Calculated properties

Task: estimate the GW (G0W0 from LDA) result for t-HfO₂.
Answer: calculated bandgap 6.48 eV
As measured, HfO2 (phase not stated) has a band gap of 5.8 eV.

Task: estimate the LAK result for orthorhombic PdPtGe in #38 (+5.4% shear strain between [010] and [001]).
Answer: density of states within about 0.2 eV of the Fermi energy 0.209 states/eV per atom